{"compound": "chlorinated monoclinic HfO2(-111), with 2.3 terminal Cl and 6.9 bridging Cl per nm²", "system": "reaction Cl* + RuO4 → RuO4Cl* (bound by one of its O in the place of that Cl), 1.31 nm² cell", "method": "r2SCAN+rVV10", "remark": "includes the strain of a crowded layer", "d_TS(Ru–Cl) of the bond formed in the reaction [Å]": 2.45, "d_TS(O–Hf) of the bond formed in the reaction [Å]": 2.09, "d_TS(Cl–Hf) of the bond cleaved in the reaction [Å]": 3.06, "lower bound on ν_imag of the transition state [1/cm]": 48, "zero-point energy correction to the transition-state energy relative to the separated reactants [eV]": 0.03}